First-principles data

| compound | symmetry | case | method | remark | result |
|---|---|---|---|---|---|
| Mo | Im-3m | random distribution of Pt on the Mo sublattice, c = 3.0/100 per lattice site | DFT-PBEsol | - | density 10.8 g/cm3; volumetric strain with respect to the ideal crystal with an equal number of sites (error bar of at least 0.5 percentage points) -0.1 % |
| α-cristobalite SiO2(101) with 4.9 single silanols per nm² | - | band of the O-H stretch of hydrogen-bonded OH bonded to Si (2 modes per cell) at the reacting site before the step Hf-O-H* + InMe3 → Hf-O-InMe2* + CH4 (earlier: HfCl4 binds at O-H and loses Cl as HCl, then H2O replaces the grafted group's Cl with OH, releasing HCl (three times)), 1.6 nm² cell | DFT-PBEsol | not checked against measurements | per-cell infrared absorption intensity for light polarized normal to the surface 530 km/mol |
| wurtzite GaN | P63mc | As on N's site next to As on N's site, net spin 1 μB at charge +1 and 0 μB at charge 0 | DFT-HSE06 | such values missed their lab check | ΔE<sub>rel</sub> at q = +1, initial geometry q = 0 0.54 eV; S (q = +1, from the q = 0 geometry) 21; ħω_eff, charge state q = +1, along the +1/0 configuration coordinate 21 meV; ΔE<sub>rel</sub> at q = 0, initial geometry q = +1 0.64 eV; S (q = 0, from the q = +1 geometry) 23; ħω_eff, charge state q = 0, along the +1/0 configuration coordinate 23 meV |
| clean Si-Co-Si trilayer-terminated CoSi<sub>2</sub>(111) | - | Cl atom (bonded to W, and to Co and Si of the surface) of intact adsorbed WOCl4, adsorption density 0.91 nm⁻² | r2SCAN+rVV10 | partly dissociated, with a bond stretched by over 18%; at best metastable, as a reacted form is lower | d(Cl–W) 2.85 Å; Cl–Co bond length to the surface 2.34 Å; Cl–Si bond length to the surface 2.41 Å; height z (z = 0 at the top heavy atom of the adsorbate-free surface) 1.8 Å |
| beta-Ga<sub>2</sub>O<sub>3</sub> | C2/m | Fe-Ge pair (FeGa–GeGa), charge 0, spin 2, on the Ga site with 4 O at a mean 1.84 Å and the Ga site with 6 O at a mean 2.00 Å, about C1 symmetry, nucleus: O with 2 Ga at 1.81 Å and 1 Fe at 2.00 Å, 2.0 Å from the atom with the most spin | DFT-HSE06 | - | ¹⁷O HFC principal value A<sub>ii</sub> (lowest in magnitude) -11.4 MHz; oxygen-17 hyperfine interaction tensor eigenvalue with the middle absolute value -12.8 MHz; ¹⁷O principal hyperfine coupling constant (largest in magnitude) -15.6 MHz; A<sub>iso</sub>^core(¹⁷O) 1.21 MHz |
| Ni at a Σ = 7 (0001) twist boundary in hcp Ru | - | Γ = 1/1.33 atoms/nm² | DFT-r2SCAN | this method missed its lab check | solute binding energy at the most stable site relative to a substitutional site in bulk Ru, negative if bound -0.38 eV |
| amorphous In-Ga-Zn-O (In:Ga:Zn = 3:1:1) | - | Zn atom (bonded to 4 O; 4.00 Å from the defect) at an O vacancy holding two H (charge +2; as one H on metal and a hydroxyl; the missing O was bonded to 4 In; nearest metals In at 2.1 Å, In at 2.5 Å, In at 2.6 Å, In at 3.1 Å and In at 3.7 Å) | LAK on r2SCAN geometries | such values missed their lab check; a learned potential made the glass | ⁶⁷Zn quadrupole coupling C_Q (eQV_zz/h) 20.3 MHz |
| Na_1 on Al(111) | - | - | transition-state theory on RPBE with r2SCAN+rVV10's prefactor | the same calculation in r2SCAN+rVV10 missed its lab check on barriers; only a scale, as the barrier is under 3 kT | adatom hop rate per path along the easy diffusion direction at 25 °C 6.9e+11 s⁻¹; adatom hop rate per path along the easy diffusion direction at 100 °C 7.6e+11 s⁻¹; adatom hop rate per path along the easy diffusion direction at 250 °C 8.3e+11 s⁻¹; adatom hop rate per path along the easy diffusion direction at 400 °C 8.8e+11 s⁻¹ |
| 4H-SiC | - | Sc-vacancy pair (ScSi–VC), 4H polytype, charge -2, spin 1/2, on the hexagonal site of C and the quasi-cubic site of Si, about Cs symmetry, nucleus: Si with 4 C at 1.85 to 1.89 Å, 5.25 Å from the atom with the most spin, mean of 2 alike | DFT-HSE06 | - | ∫(ρ↑ − ρ↓) dV over the atom's Voronoi cell 0.006 electrons; s-projected spin magnetization within the atom's PAW sphere 0.001 electrons; spin-up minus spin-down p occupation in the atom's PAW sphere 0.002 electrons; atomic d spin population ρ<sub>d</sub> (PAW sphere) 0.001 electrons |
| methylated silica glass (SiCOH) with three Si atoms per methyl group (simulation cell Si<sub>30</sub>C<sub>10</sub>O<sub>55</sub>H<sub>30</sub>) | - | reaction Si-O + H2S → Si-SH + H-O of one molecule with one Si-O bond, at one 1.63 Å bond in a bridge with Si–O–Si angle 151°, chosen for an energetically low product, nearest neighbours 3 O and 1 C for the attacked Si and 2 Si for the leaving O | PBE0-D3(BJ) on r2SCAN+rVV10 geometries | the same calculation in r2SCAN+rVV10 missed its lab check on reaction energies; the glass is a bond-switching model | overall reaction energy from the free gas molecule and guest-free glass to the product (negative if downhill) -0.14 eV |
| OH-terminated m-HfO<sub>2</sub>(001) (7.6 bridging OH nm⁻²) | - | N atom (in C11H24N3Zr; bonded to 2 C and Zr) of reacted ZrCp(NMe2)3 (turned into C11H24N3Zr (with H from the slab, on Hf and O)), adsorption density 0.95 nm⁻² | r2SCAN ΔSCF on r2SCAN+rVV10 geometries | not checked against measurements; other products may be lower | ΔE<sub>B</sub>(N 1s) referenced to the mean of 3 N atoms bonded to 2 C and Zr in gas-phase CpZr(NMe2)3 -0.21 eV; initial-state part of the N 1s shift (relative to N bonded to 2 C and Zr in gaseous ZrCp(NMe2)3, a mean over 3 such atoms) 0.75 eV; final-state (screening) part of the N 1s shift (relative to N bonded to 2 C and Zr in gaseous ZrCp(NMe2)3, a mean over 3 such atoms) -0.96 eV |
| β-phase Si<sub>3</sub>N<sub>4</sub> (0001) surface functionalized with OH at 6.0 groups/nm² and NH at 6.0 groups/nm² | - | etch step (*N)2(*NH)SiF + HF(g) + NH3(g) → (*N)(*NH)SiF2 + *NH + NH3(g) (HF breaking the Si-N back bond (to *N), with NH3 as the proton's relay), A<sub>cell</sub> = 1.50 nm² | rev-vdW-DF2//r2SCAN+rVV10 | not checked against measurements; a proton is already shared or passed in the adsorbed state; the surface is metastable, as it has a lower form | total adsorption energy of the two co-adsorbed reactants (negative for exothermic adsorption) -1.43 eV |